DFT results

Cu3Al3SiSe8 in P-4 by DFT-HSE06 -> theoretical band-gap energy 2.60 eV
InGaPAs in P2221 by DFT-PBEsol -> ΔEf -0.25 eV atom⁻¹